Relaxed structures from a DFT study of these cases:
- N on O's site with added H near the interface of amorphous SiO2 on amorphous InGaZnO4
- N on O's site near the interface of amorphous SiO2 on amorphous InGaZnO4

They can include metastable forms and reference structures, such as a clean host or a free molecule. Learned potentials proposed many of the starting structures, and made any amorphous part.

A periodic cell (Ga20HIn20NO149Si35Zn20, charge +1, net moment 1 μB), relaxed in r2SCAN:
246
Lattice="11 0 0 0 11 0 0 0 26.3236" pbc="T T T"
O 6.874 4.557 0.003
Si 9.326 10.098 0.111
O 4.75 10.299 0.09
O 7.631 9.98 0.168
O 6.723 1.904 0.414
O 9.764 0.566 0.473
O 1.554 7.483 0.525
Zn 8.843 2.165 0.627
O 4.641 3.761 0.59
Zn 0.453 5.795 0.6
Ga 6.291 0.166 0.737
O 2.159 2.51 0.746
O 2.094 10.428 0.826
In 5.408 5.814 0.937
O 9.548 6.038 1.011
O 6.635 7.496 1.173
O 10.008 9.046 1.173
In 8.633 7.59 1.908
Ga 0.935 8.741 1.899
Zn 3.018 3.888 1.984
In 1.911 1.012 2.212
O 9.07 3.249 2.203
O 1.083 4.746 2.204
O 6.082 10.794 2.504
O 4.329 5.418 2.695
Zn 4.646 9.384 2.698
O 2.74 8.467 2.831
Ga 10.716 3.624 2.88
O 10.986 7.496 3.092
O 6.033 2.855 3.18
O 0.752 10.255 3.159
O 3.534 10.941 3.334
O 0.483 2.035 3.358
O 3.173 2.55 3.452
Zn 7.888 2.496 3.491
Zn 3.694 7.007 3.75
O 8.181 8.553 3.694
Ga 5.588 4.526 3.792
O 7.049 5.644 3.926
Zn 0.832 5.928 3.896
Zn 7.434 10.299 3.869
In 5.061 1.216 4.012
O 8.58 0.837 4.246
Ga 2.276 9.841 4.15
O 5.163 8.236 4.268
O 10.397 4.545 4.519
In 10.665 0.619 4.672
In 9.988 8.191 4.797
O 2.444 6.149 4.94
Zn 6.86 7.414 4.884
Ga 2.583 2.218 5.173
O 6.199 10.906 5.296
O 1.773 0.574 5.416
In 8.437 4.948 5.383
O 4.806 4.595 5.459
O 7.323 3.164 5.599
O 2.674 9.022 5.713
O 10.545 9.862 5.792
O 4.285 1.895 5.93
O 8.629 6.963 5.88
Zn 5.064 9.327 5.966
O 0.22 7.018 6.113
O 10.122 1.881 6.316
O 1.906 3.564 6.294
Zn 10.902 3.669 6.332
Ga 3.192 4.991 6.277
In 7.938 1.231 6.363
Ga 1.927 7.531 6.507
Ga 5.676 3.514 6.738
O 6.245 7.954 6.944
O 9.472 4.773 7.313
In 2.041 10.501 7.257
O 3.058 6.397 7.441
Ga 10.014 6.641 7.503
O 6.181 1.847 7.635
O 4.281 10.155 7.573
O 8.161 10.538 7.562
Ga 4.562 0.975 7.661
O 6.615 4.912 7.692
Zn 10.044 9.856 7.672
O 4.045 3.915 7.903
Ga 7.537 8.836 7.908
O 1.614 8.626 8.181
O 2.807 1.266 8.264
Zn 10.406 1.674 8.32
Zn 5.671 6.605 8.328
O 9.235 8.135 8.311
Ga 2.433 3.052 8.432
O 0.363 0.013 8.46
O 8.536 2.206 8.499
Ga 8.002 4.02 8.604
O 0.597 3.258 8.735
O 0.371 6.175 8.786
Ga 6.908 1.423 9.439
In 2.308 6.951 9.385
O 4.382 7.633 9.473
Ga 10.801 4.673 9.645
O 6.854 9.041 9.631
O 5.115 0.692 9.697
In 4.783 9.611 9.726
Zn 4.897 4.113 9.802
O 6.681 3.278 9.941
O 8.966 4.901 9.949
Zn 0.95 9.617 9.933
O 3.174 3.064 10.241
O 6.289 6.087 10.44
O 3.511 5.576 10.57
O 2.859 10.117 10.723
O 10.298 10.247 10.774
In 3.16 1.131 10.87
In 8.38 9.493 10.936
O 7.744 0.651 10.95
O 1.428 8.008 11.084
Ga 7.941 5.855 11.206
O 0.603 4.961 11.291
Ga 4.783 6.777 11.273
O 9.82 2.545 11.364
Zn 2.455 4.272 11.555
Ga 10.525 0.859 11.655
O 8.996 7.294 11.676
In 7.801 2.706 11.786
O 1.249 1.502 11.866
O 4.745 8.518 12.04
O 5.725 2.471 12.277
In 0.206 6.865 12.312
Zn 10.798 3.742 12.589
O 7.59 4.686 12.607
In 2.677 8.996 12.7
O 7.569 9.316 12.915
O 3.619 1.083 12.976
O 4.551 5.776 13.077
O 9.901 0.043 13.285
O 2.188 6.954 13.43
Zn 7.895 0.202 13.479
Si 5.112 1.513 13.48
O 2.43 4.246 13.462
Ga 5.705 9.186 13.54
O 5.94 0.11 13.593
O 10.325 5.426 13.604
Zn 8.633 7.854 13.6
O 10.54 8.422 13.605
In 5.83 4.2 13.652
O 1.359 10.323 13.816
In 1.786 1.592 13.936
O 8.214 2.078 13.922
Si 3.085 5.676 13.898
O 10.876 2.592 14.126
Si 10.804 9.93 14.091
O 6.252 7.693 14.538
O 3.993 9.342 14.492
O 5.136 2.544 14.71
Si 9.45 2.497 14.903
Si 9.775 5.397 15.116
N 8.556 6.659 15.172
O 9.091 3.985 15.469
O 6.356 5.177 15.491
O 3.436 5.7 15.496
Si 6.873 6.749 15.644
O 10.244 10.013 15.624
O 2.183 1.993 15.852
Si 4.025 9.751 16.075
O 9.65 1.523 16.171
H 5.911 4.684 16.218
O 10.941 5.731 16.162
O 5.327 10.692 16.264
O 2.719 10.53 16.606
O 7.843 10.731 16.567
Si 9.444 10.992 16.637
O 4.545 3.883 17.032
Si 3.509 5.145 17.016
O 4.276 8.483 17.033
Si 2.455 1.068 17.115
O 6.585 7.167 17.158
Si 6.459 0.227 17.268
O 6.308 1.84 17.398
O 2.019 4.828 17.558
Si 0.528 5.479 17.643
Si 4.974 2.598 17.945
Si 5.174 7.503 17.931
O 3.746 1.564 17.983
O 4.265 6.172 18.027
O 9.972 10.753 18.134
O 1.224 1.095 18.156
O 0.614 6.962 18.282
O 10.537 4.533 18.502
O 6.336 10.598 18.755
Si 10.919 0.738 19.012
O 10.02 2.055 19.308
O 5.675 8.122 19.339
O 5.354 3.16 19.414
O 2.594 8.098 19.646
Si 1.147 7.371 19.741
Si 10.305 3.564 19.785
Si 5.793 9.648 19.936
O 0.348 0.028 20.385
O 3.103 4.018 20.419
O 4.273 9.988 20.389
O 0.135 8.396 20.475
O 1.308 6.018 20.597
O 0.639 3.501 20.684
Si 4.683 3.883 20.683
O 9.092 4.119 20.723
O 5.23 5.399 20.877
Si 3.291 8.825 20.927
Si 1.757 4.561 21.108
Si 0.572 9.731 21.306
O 6.681 9.794 21.267
O 4.036 7.676 21.802
O 2.118 9.548 21.764
O 4.948 3.031 22.025
Si 5.003 6.418 22.114
Si 8.808 3.967 22.312
O 6.474 6.962 22.451
O 7.521 3.033 22.558
O 1.929 4.689 22.7
O 10.738 9.891 22.652
Si 6.691 10.372 22.805
O 6.017 0.842 22.88
O 8.883 8.054 22.871
Si 6.081 2.439 23.012
O 10.149 3.42 23.025
O 8.532 5.413 23.056
O 8.264 10.614 23.146
Si 7.847 6.889 23.256
O 4.373 5.554 23.358
Si 9.397 9.505 23.419
Si 2.916 5.051 23.914
O 6.017 9.366 23.851
O 5.75 2.897 24.533
Si 10.565 3.432 24.599
O 2.351 6.348 24.722
O 0.734 2.344 24.839
O 2.963 3.695 24.812
O 7.574 6.937 24.864
O 9.726 9.468 24.992
O 2.991 0.92 25.148
O 2.835 9.085 25.088
O 10.904 4.923 25.192
O 9.128 3.166 25.346
Si 2.243 2.365 25.451
In 8.707 5.267 25.654
Si 2.75 7.571 25.712
In 6.17 8.465 25.656
Si 3.151 10.471 25.915
Si 5.941 3.219 26.107
O 4.304 7.273 26.187

A periodic cell (Ga20HIn20NO149Si35Zn20, charge +1, net moment 1 μB), relaxed in r2SCAN:
246
Lattice="11 0 0 0 11 0 0 0 26.3236" pbc="T T T"
Si 9.323 10.105 0.12
O 4.757 10.31 0.07
O 7.629 9.987 0.184
O 6.726 1.913 0.406
O 9.765 0.573 0.477
O 1.556 7.492 0.52
Zn 8.846 2.177 0.613
O 4.647 3.768 0.578
Zn 0.453 5.801 0.592
Ga 6.288 0.177 0.735
O 2.166 2.521 0.738
O 2.107 10.439 0.823
In 5.408 5.819 0.922
O 9.546 6.046 0.996
O 6.631 7.502 1.164
O 10.008 9.054 1.182
In 8.626 7.593 1.896
Ga 0.934 8.741 1.897
Zn 3.021 3.893 1.977
In 1.916 1.018 2.204
O 9.073 3.253 2.197
O 1.082 4.751 2.199
O 6.073 10.799 2.501
O 4.331 5.422 2.689
Zn 4.645 9.386 2.704
O 2.748 8.469 2.831
Ga 10.717 3.627 2.875
O 10.994 7.496 3.094
O 6.03 2.856 3.177
O 0.754 10.256 3.155
O 3.531 10.945 3.343
O 0.488 2.038 3.356
O 3.171 2.555 3.45
Zn 7.887 2.501 3.479
O 8.179 8.553 3.685
Ga 5.586 4.527 3.788
Zn 3.696 7.006 3.751
O 7.048 5.642 3.926
Zn 0.835 5.926 3.894
Zn 7.437 10.302 3.854
In 5.061 1.218 4.015
Ga 2.274 9.84 4.15
O 8.579 0.842 4.234
O 5.165 8.237 4.281
O 10.4 4.542 4.519
In 10.661 0.62 4.662
In 9.985 8.187 4.791
O 2.447 6.147 4.942
Zn 6.865 7.415 4.881
Ga 2.574 2.214 5.167
O 6.212 10.909 5.293
O 1.76 0.573 5.42
In 8.437 4.945 5.384
O 4.807 4.591 5.46
O 7.324 3.162 5.594
O 2.653 9.02 5.715
O 10.509 9.869 5.787
O 4.27 1.886 5.928
O 8.624 6.96 5.871
Zn 5.083 9.332 5.973
O 0.216 7.02 6.114
O 10.119 1.873 6.316
O 1.905 3.559 6.301
Zn 10.896 3.664 6.333
Ga 3.194 4.987 6.276
In 7.935 1.225 6.353
Ga 1.922 7.526 6.513
Ga 5.683 3.518 6.741
O 6.252 7.965 6.972
O 9.476 4.777 7.316
In 2.026 10.496 7.259
O 3.046 6.385 7.448
Ga 10.013 6.642 7.503
O 6.176 1.846 7.622
O 4.273 10.159 7.563
O 8.136 10.556 7.601
Ga 4.548 0.982 7.66
O 6.627 4.91 7.689
Zn 10.02 9.864 7.666
O 4.05 3.91 7.908
Ga 7.536 8.842 7.95
O 1.617 8.621 8.189
O 2.788 1.262 8.269
Zn 10.397 1.669 8.323
Zn 5.699 6.593 8.333
O 9.236 8.136 8.305
Ga 2.423 3.056 8.415
O 0.347 0.001 8.472
O 8.532 2.212 8.493
Ga 8.001 4.02 8.619
O 0.587 3.254 8.733
O 0.376 6.178 8.79
Ga 6.908 1.416 9.413
In 2.314 6.944 9.392
O 4.387 7.626 9.468
Ga 10.802 4.675 9.64
O 5.095 0.701 9.681
O 6.846 9.04 9.674
In 4.773 9.618 9.699
Zn 4.888 4.079 9.832
O 6.672 3.266 9.944
Zn 0.906 9.6 9.93
O 8.973 4.901 9.956
O 3.149 3.065 10.235
O 6.317 6.092 10.431
O 3.529 5.576 10.62
O 2.851 10.1 10.71
In 3.108 1.122 10.839
O 10.272 10.241 10.812
O 7.7 0.645 10.932
In 8.333 9.539 11.014
O 1.416 8.004 11.079
Ga 7.948 5.826 11.239
Ga 4.812 6.787 11.239
O 0.6 4.942 11.296
O 9.768 2.518 11.387
Zn 2.448 4.258 11.569
Ga 10.5 0.852 11.695
O 8.985 7.298 11.685
In 7.748 2.667 11.816
O 1.225 1.501 11.872
O 4.757 8.511 12.036
O 5.689 2.535 12.331
In 0.227 6.85 12.317
Zn 10.728 3.745 12.575
O 7.595 4.651 12.625
In 2.667 8.997 12.678
O 3.594 1.05 12.94
O 7.561 9.299 13.056
O 4.647 5.837 13.192
O 9.872 0.02 13.327
O 2.222 6.94 13.402
O 5.941 0.132 13.537
Si 5.066 1.512 13.465
O 2.517 4.239 13.466
Ga 5.687 9.249 13.508
O 10.344 5.435 13.613
Zn 8.686 7.816 13.588
O 10.567 8.409 13.63
Zn 7.896 0.188 13.741
O 1.36 10.323 13.8
In 1.792 1.604 13.945
In 5.928 4.125 13.889
Si 3.119 5.678 13.922
O 8.201 2.094 14.003
H 5.426 6.852 13.979
O 10.873 2.592 14.106
Si 10.816 9.923 14.115
O 6.076 7.498 14.46
O 4.01 9.314 14.476
O 5.062 2.442 14.76
Si 9.478 2.522 14.939
Si 9.791 5.435 15.128
N 8.535 6.673 15.15
O 9.151 4.012 15.504
O 3.43 5.739 15.515
O 6.417 5.131 15.576
Si 6.879 6.628 15.668
O 10.287 10.016 15.658
O 2.115 1.962 15.882
Si 4.022 9.714 16.071
O 9.715 1.538 16.193
O 10.948 5.819 16.162
O 5.361 10.607 16.237
O 7.859 10.783 16.464
Si 9.468 0.009 16.645
O 2.71 10.502 16.552
O 4.349 3.771 17.036
Si 3.535 5.145 17.025
O 4.222 8.45 17.041
Si 2.443 1.02 17.123
O 6.614 7.343 17.069
Si 6.47 0.217 17.23
O 6.275 1.816 17.366
O 2.023 4.964 17.591
Si 0.52 5.561 17.65
Si 4.929 2.563 17.919
Si 5.207 7.509 17.902
O 3.757 1.449 17.987
O 4.391 6.127 18.005
O 1.225 1.001 18.181
O 9.916 10.767 18.165
O 0.545 7.037 18.31
O 10.537 4.579 18.483
O 6.413 10.566 18.711
Si 10.896 0.74 19.033
O 10.036 2.092 19.275
O 5.704 8.116 19.318
O 5.333 3.135 19.386
O 2.588 8.13 19.625
Si 10.311 3.601 19.759
Si 1.139 7.409 19.753
Si 5.837 9.644 19.904
O 4.313 9.998 20.337
O 0.279 0.059 20.435
O 3.108 4.033 20.414
O 0.149 8.426 20.524
O 1.325 6.047 20.587
O 0.642 3.533 20.662
Si 4.692 3.883 20.654
O 9.099 4.141 20.709
O 5.245 5.398 20.855
Si 3.314 8.857 20.89
Si 1.764 4.585 21.093
O 6.709 9.8 21.244
Si 0.592 9.765 21.338
O 2.161 9.614 21.73
O 4.05 7.694 21.763
O 4.962 3.038 22.004
Si 5.01 6.429 22.08
Si 8.818 3.986 22.297
O 6.48 6.971 22.429
O 7.533 3.053 22.548
O 1.923 4.704 22.689
O 10.799 9.881 22.716
Si 6.728 10.385 22.78
O 6.048 0.852 22.856
O 8.895 8.067 22.864
Si 6.094 2.45 22.992
O 10.158 3.437 23.013
O 8.542 5.43 23.049
O 8.304 10.629 23.111
Si 7.85 6.906 23.241
O 4.369 5.575 23.329
Si 9.419 9.511 23.423
O 6.061 9.382 23.835
Si 2.919 5.066 23.896
O 5.756 2.897 24.517
Si 10.572 3.445 24.586
O 2.355 6.359 24.714
O 0.74 2.358 24.831
O 2.969 3.71 24.799
O 7.571 6.949 24.849
O 9.704 9.465 25.004
O 2.994 0.933 25.14
O 2.835 9.097 25.08
O 10.908 4.936 25.182
O 9.135 3.177 25.334
Si 2.249 2.38 25.44
In 8.709 5.28 25.632
In 6.175 8.478 25.643
Si 2.751 7.582 25.704
Si 3.155 10.483 25.904
Si 5.945 3.227 26.089
O 4.306 7.286 26.179
O 6.877 4.566 26.308

A periodic cell (Ga20HIn20NO149Si35Zn20, charge +1, net moment 1 μB), relaxed in r2SCAN:
246
Lattice="11 0 0 0 11 0 0 0 26.3236" pbc="T T T"
Si 9.326 10.102 0.112
O 4.748 10.304 0.089
O 7.632 9.985 0.179
O 6.729 1.911 0.406
O 9.77 0.571 0.465
O 1.559 7.489 0.515
Zn 8.848 2.172 0.603
O 4.649 3.766 0.578
Zn 0.456 5.802 0.585
Ga 6.291 0.175 0.729
O 2.165 2.519 0.736
O 2.092 10.432 0.817
In 5.411 5.819 0.918
O 9.55 6.044 0.995
O 6.636 7.502 1.163
O 10.012 9.055 1.178
In 8.632 7.594 1.893
Ga 0.938 8.746 1.885
Zn 3.025 3.893 1.971
In 1.912 1.018 2.198
O 9.08 3.246 2.19
O 1.091 4.753 2.196
O 6.079 10.814 2.498
O 4.33 5.428 2.683
Zn 4.645 9.398 2.673
O 2.743 8.474 2.821
Ga 10.725 3.627 2.863
O -0.001 7.498 3.084
O 6.042 2.865 3.177
O 0.754 10.261 3.154
O 3.532 10.954 3.322
O 0.495 2.042 3.357
Zn 7.894 2.489 3.469
O 3.182 2.564 3.454
Zn 3.703 7.017 3.738
O 8.19 8.564 3.681
Ga 5.588 4.535 3.778
O 7.048 5.655 3.911
Zn 0.843 5.931 3.89
Zn 7.435 10.309 3.85
In 5.054 1.234 4.006
Ga 2.281 9.848 4.138
O 8.587 0.841 4.24
O 5.167 8.255 4.246
O 10.401 4.547 4.502
In 10.671 0.618 4.662
In 10.002 8.194 4.783
O 2.455 6.161 4.947
Zn 6.87 7.433 4.858
Ga 2.577 2.227 5.171
O 6.205 10.931 5.282
O 1.776 0.581 5.419
In 8.44 4.947 5.351
O 4.811 4.602 5.45
O 7.324 3.167 5.607
O 2.687 9.037 5.701
O 10.541 9.865 5.787
O 4.278 1.907 5.941
O 8.647 6.958 5.855
Zn 5.071 9.367 5.943
O 0.252 7.023 6.102
O 10.13 1.87 6.312
O 1.891 3.581 6.281
Zn 10.892 3.662 6.31
Ga 3.193 4.981 6.268
In 7.938 1.221 6.358
Ga 1.966 7.535 6.495
Ga 5.67 3.506 6.726
O 6.237 7.973 6.897
O 9.464 4.77 7.287
In 2.038 10.499 7.257
O 3.22 6.451 7.407
Ga 10.03 6.629 7.472
O 6.169 1.848 7.633
O 4.276 10.157 7.572
O 8.13 10.513 7.565
Ga 4.549 0.975 7.68
O 6.548 4.91 7.723
Zn 10.016 9.846 7.66
O 4.02 3.941 7.9
Ga 7.525 8.79 7.936
Zn 5.347 6.613 8.045
O 1.63 8.607 8.162
O 2.792 1.273 8.287
Zn 10.411 1.666 8.315
O 9.24 8.106 8.292
O 8.536 2.217 8.466
Ga 2.443 3.069 8.468
O 0.351 10.986 8.456
Ga 7.986 4.029 8.586
O 0.428 6.135 8.726
O 0.602 3.237 8.771
Ga 6.909 1.433 9.405
In 2.307 6.981 9.395
O 4.4 7.628 9.486
Ga 10.812 4.68 9.639
O 5.107 0.69 9.697
O 6.87 9.007 9.664
Zn 4.961 4.188 9.821
In 4.801 9.605 9.751
O 8.97 4.945 9.898
O 6.712 3.26 9.978
Zn 0.928 9.633 9.95
O 3.223 3.082 10.257
O 3.458 5.615 10.581
O 6.219 5.93 10.573
O 2.846 10.11 10.716
In 3.124 1.131 10.84
O 10.293 10.291 10.803
O 7.709 0.659 10.904
In 8.359 9.571 10.981
Ga 7.942 5.927 11.101
O 1.389 8.017 11.088
O 0.587 4.972 11.294
Ga 4.764 6.758 11.319
O 9.784 2.555 11.422
Zn 2.466 4.279 11.56
Ga 10.519 0.881 11.716
O 8.978 7.314 11.679
In 7.764 2.618 11.835
O 1.241 1.551 11.887
O 4.747 8.513 12.045
In 0.179 6.863 12.332
O 5.754 2.602 12.448
Zn 10.896 3.705 12.604
O 7.686 4.723 12.612
In 2.67 8.987 12.704
O 3.625 1.079 12.923
O 7.59 9.371 12.945
O 4.512 5.727 13.104
H 8.473 4.864 13.172
O 9.887 0.048 13.336
O 2.154 6.944 13.438
Si 5.083 1.506 13.511
O 2.359 4.241 13.468
O 5.946 0.129 13.581
O 10.223 5.394 13.594
Zn 8.593 7.865 13.627
O 10.525 8.421 13.623
Ga 5.705 9.199 13.557
Zn 7.903 0.18 13.753
O 1.355 10.325 13.795
Si 3.046 5.663 13.916
In 1.822 1.584 13.968
O 8.226 2.104 14.002
In 5.713 4.177 13.977
O 10.9 2.577 14.146
Si 10.809 9.926 14.112
O 3.977 9.335 14.479
O 6.316 7.8 14.582
O 4.978 2.425 14.812
Si 9.495 2.517 14.959
Si 9.808 5.438 15.173
N 8.607 6.699 15.224
O 6.533 5.238 15.443
O 9.162 4.006 15.525
O 3.429 5.661 15.499
Si 6.908 6.77 15.651
O 10.289 10.016 15.658
O 2.127 1.944 15.903
O 0.048 5.757 16.125
Si 4.024 9.701 16.078
O 9.703 1.529 16.213
O 5.343 10.623 16.25
O 7.859 10.761 16.468
O 2.717 10.483 16.596
Si 9.465 10.996 16.652
O 4.432 3.783 17.038
Si 3.544 5.114 17.031
O 4.256 8.432 17.032
Si 2.456 1.007 17.148
Si 6.47 0.196 17.238
O 6.623 7.234 17.161
O 6.298 1.798 17.386
O 2.044 4.877 17.605
Si 0.56 5.515 17.641
Si 4.957 2.555 17.933
Si 5.206 7.478 17.922
O 3.765 1.466 18.004
O 4.334 6.126 18.025
O 1.233 0.999 18.202
O 9.922 10.754 18.169
O 0.595 7 18.283
O 10.54 4.567 18.47
O 6.414 10.537 18.715
Si 10.896 0.732 19.038
O 10.033 2.083 19.277
O 5.669 8.1 19.349
O 5.352 3.126 19.403
O 2.6 8.131 19.618
Si 1.159 7.396 19.733
Si 10.31 3.594 19.751
Si 5.828 9.629 19.913
O 0.268 0.049 20.442
O 3.111 4.009 20.42
O 4.312 10.005 20.358
O 0.154 8.411 20.491
O 1.346 6.041 20.58
O 0.64 3.533 20.655
Si 4.695 3.874 20.661
O 9.099 4.138 20.702
O 5.237 5.393 20.856
Si 3.314 8.853 20.892
Si 1.768 4.576 21.088
Si 0.585 9.744 21.325
O 6.708 9.791 21.251
O 2.151 9.598 21.728
O 4.04 7.69 21.774
O 4.964 3.035 22.016
Si 5.002 6.425 22.08
Si 8.819 3.978 22.289
O 6.473 6.967 22.431
O 7.539 3.039 22.543
O 1.921 4.696 22.687
O 10.792 9.85 22.704
Si 6.725 10.378 22.783
O 6.048 0.846 22.866
O 8.887 8.053 22.863
Si 6.099 2.445 22.995
O 10.162 3.435 23.007
O 8.535 5.418 23.046
O 8.302 10.617 23.117
Si 7.844 6.893 23.238
O 4.368 5.568 23.331
Si 9.415 9.495 23.419
O 6.052 9.38 23.841
Si 2.918 5.059 23.892
O 5.766 2.9 24.52
Si 10.573 3.442 24.58
O 2.354 6.351 24.713
O 0.74 2.353 24.829
O 2.97 3.704 24.797
O 7.568 6.938 24.848
O 9.707 9.453 25
O 2.994 0.927 25.143
O 2.838 9.092 25.078
O 10.909 4.932 25.18
O 9.135 3.174 25.326
Si 2.249 2.375 25.438
In 8.711 5.276 25.631
In 6.179 8.471 25.64
Si 2.753 7.576 25.698
Si 3.151 10.476 25.905
Si 5.95 3.226 26.092
O 4.309 7.282 26.175
O 6.883 4.563 26.319

A periodic cell (Ga20HIn20NO149Si35Zn20, charge +1, net moment 1 μB), relaxed in r2SCAN:
246
Lattice="11 0 0 0 11 0 0 0 26.3236" pbc="T T T"
Si 9.319 10.097 0.119
O 4.754 10.307 0.06
O 7.626 9.984 0.182
O 6.724 1.908 0.405
O 9.767 0.565 0.471
O 1.549 7.489 0.513
Zn 8.845 2.168 0.598
O 4.644 3.763 0.566
Zn 0.449 5.796 0.581
Ga 6.283 0.173 0.729
O 2.159 2.518 0.722
O 2.104 10.438 0.809
In 5.405 5.814 0.914
O 9.542 6.04 0.987
O 6.628 7.496 1.161
O 9.999 9.047 1.184
In 8.621 7.583 1.894
Ga 0.923 8.733 1.892
Zn 3.015 3.887 1.962
In 1.904 1.014 2.189
O 9.066 3.247 2.182
O 1.075 4.745 2.19
O 6.064 10.795 2.495
O 4.324 5.417 2.678
Zn 4.631 9.383 2.694
O 2.732 8.464 2.825
Ga 10.708 3.622 2.864
O 10.982 7.486 3.086
O 0.743 10.254 3.138
O 6.024 2.854 3.172
O 0.479 2.034 3.346
O 3.52 10.94 3.329
O 3.163 2.549 3.432
Zn 7.878 2.489 3.456
Zn 3.685 7.002 3.738
O 8.171 8.547 3.684
Ga 5.578 4.525 3.78
O 7.04 5.64 3.92
Zn 0.827 5.917 3.883
Zn 7.421 10.293 3.854
In 5.049 1.214 4
Ga 2.26 9.843 4.142
O 8.566 0.836 4.225
O 5.152 8.233 4.268
O 10.386 4.535 4.51
In 10.649 0.613 4.649
In 9.977 8.178 4.783
O 2.435 6.146 4.932
Zn 6.851 7.41 4.878
Ga 2.561 2.211 5.148
O 6.193 10.906 5.287
O 1.75 0.567 5.399
O 4.791 4.592 5.447
In 8.428 4.941 5.375
O 7.305 3.166 5.6
O 2.646 9.018 5.706
O 10.548 9.852 5.769
O 4.259 1.885 5.908
O 8.617 6.957 5.871
Zn 5.061 9.323 5.964
O 0.207 7.012 6.111
In 7.918 1.229 6.345
O 10.104 1.861 6.308
O 1.887 3.556 6.277
Zn 10.881 3.65 6.323
Ga 3.177 4.982 6.268
Ga 1.915 7.521 6.497
Ga 5.662 3.519 6.73
O 6.237 7.951 6.953
In 1.999 10.488 7.242
O 9.465 4.775 7.314
O 3.035 6.386 7.436
Ga 10.005 6.639 7.499
O 8.153 10.53 7.535
Ga 4.52 0.965 7.634
O 6.141 1.839 7.615
Zn 10.025 9.84 7.636
O 4.263 10.141 7.561
O 6.597 4.918 7.69
O 4.022 3.901 7.887
Ga 7.527 8.834 7.912
O 2.762 1.248 8.221
O 1.602 8.619 8.187
Zn 10.36 1.652 8.322
O 9.226 8.13 8.305
Ga 2.406 3.03 8.402
Zn 5.682 6.603 8.35
O 8.498 2.222 8.472
O 0.32 10.99 8.472
Ga 7.978 4.03 8.606
O 0.569 3.236 8.709
O 0.364 6.178 8.797
Ga 6.841 1.462 9.4
In 2.312 6.952 9.38
O 4.38 7.615 9.484
Ga 10.79 4.656 9.606
O 6.847 9.063 9.632
O 5.052 0.698 9.685
In 4.762 9.604 9.71
Zn 4.854 4.086 9.799
O 6.641 3.295 9.941
Zn 0.919 9.617 9.933
O 8.966 4.883 9.951
O 3.14 3.034 10.214
O 6.33 6.13 10.467
O 3.505 5.558 10.569
O 2.83 10.097 10.72
O 7.665 0.686 10.873
In 3.136 1.111 10.893
In 8.336 9.655 10.924
O 10.318 10.261 10.877
O 1.382 7.995 11.097
Ga 7.958 5.809 11.242
O 0.571 4.897 11.276
Ga 4.797 6.734 11.306
O 9.775 2.466 11.412
Zn 2.421 4.248 11.518
Ga 10.589 0.853 11.788
In 7.755 2.649 11.815
O 9.043 7.242 11.755
O 1.275 1.576 11.937
O 4.74 8.502 12.03
In 0.17 6.789 12.245
O 5.729 2.508 12.348
Zn 10.67 3.736 12.58
O 7.635 4.627 12.626
In 2.682 8.95 12.689
O 7.606 9.385 12.893
O 3.617 1.084 12.984
O 4.551 5.706 13.066
O 2.16 6.864 13.396
O 9.905 10.966 13.384
Si 5.105 1.514 13.5
O 2.442 4.16 13.452
Ga 5.692 9.198 13.527
O 5.936 0.109 13.608
O 10.367 5.415 13.638
Zn 8.407 7.766 13.559
Zn 7.894 0.159 13.763
O 1.403 10.255 13.78
In 5.918 4.196 13.863
Si 3.102 5.619 13.887
O 10.612 8.346 13.913
In 1.945 1.985 13.965
O 8.23 2.049 14.014
O 10.872 2.588 14.125
Si 10.898 10.005 14.224
O 6.379 7.728 14.436
O 3.999 9.273 14.487
H 10.844 7.86 14.724
O 5.057 2.498 14.757
Si 9.482 2.503 14.963
Si 9.771 5.408 15.142
N 8.58 6.672 15.194
O 9.141 3.988 15.528
O 6.396 5.24 15.517
O 3.419 5.654 15.475
Si 6.874 6.744 15.624
O 10.389 10.056 15.763
O 2.101 2.025 15.949
O 10.955 5.837 16.148
Si 4.015 9.708 16.067
O 9.718 1.544 16.236
O 5.362 10.59 16.25
O 2.711 10.531 16.522
O 7.881 10.762 16.474
Si 9.476 0.025 16.709
Si 3.542 5.119 17.008
Si 2.446 1.027 17.14
O 4.37 3.755 17.053
O 6.587 7.358 17.078
O 4.182 8.459 17.064
Si 6.477 0.189 17.236
O 6.284 1.789 17.375
O 2.023 4.946 17.571
Si 0.534 5.567 17.64
Si 4.944 2.543 17.934
Si 5.186 7.508 17.898
O 3.764 1.436 18.009
O 4.366 6.125 17.983
O 1.226 0.969 18.197
O 9.892 10.781 18.234
O 0.579 7.052 18.286
O 10.537 4.604 18.477
O 6.43 10.538 18.715
Si 10.904 0.753 19.071
O 10.052 2.114 19.282
O 5.674 8.1 19.33
O 5.351 3.117 19.399
O 2.607 8.151 19.621
Si 1.16 7.429 19.736
Si 10.315 3.627 19.757
Si 5.843 9.625 19.91
O 3.115 4.032 20.402
O 4.331 10.006 20.363
O 0.289 0.086 20.479
O 0.164 8.447 20.499
O 1.343 6.063 20.567
O 0.645 3.56 20.656
Si 4.696 3.874 20.655
O 9.099 4.162 20.704
O 5.249 5.389 20.857
Si 3.328 8.861 20.898
Si 1.777 4.602 21.079
O 6.728 9.779 21.244
Si 0.604 9.768 21.347
O 2.171 9.611 21.739
O 4.048 7.686 21.768
O 4.953 3.031 22.009
Si 5.013 6.424 22.079
Si 8.815 3.986 22.29
O 6.484 6.97 22.422
O 7.529 3.051 22.53
O 1.934 4.723 22.675
O 10.81 9.856 22.726
O 6.059 0.844 22.843
Si 6.739 10.376 22.775
O 8.899 8.055 22.863
Si 6.095 2.442 22.984
O 10.155 3.433 23.001
O 8.536 5.422 23.058
O 8.315 10.62 23.11
Si 7.848 6.902 23.241
O 4.38 5.573 23.335
Si 9.424 9.498 23.425
O 6.067 9.378 23.832
Si 2.925 5.066 23.891
O 5.764 2.886 24.512
Si 10.569 3.439 24.574
O 2.357 6.352 24.714
O 0.739 2.351 24.814
O 2.968 3.703 24.783
O 7.565 6.946 24.848
O 9.701 9.449 25.007
O 2.994 0.929 25.126
O 2.833 9.092 25.072
O 10.906 4.928 25.173
O 9.133 3.169 25.321
Si 2.247 2.375 25.425
In 8.706 5.273 25.623
In 6.172 8.475 25.64
Si 2.748 7.58 25.7
Si 3.153 10.48 25.893
Si 5.945 3.22 26.083
O 4.302 7.286 26.18
O 6.876 4.56 26.303
